Compound & Symmetry & Functional & Result \\
\hline
orthorhombic Bi1 La4 Mg4 O2 Sb3 & Amm2 & HSE & theoretical energy gap 0.00 eV \\
tetragonal In1 N3 Sc2 & I4/mmm & HSE & V/N 11.7 Å³ per atom \\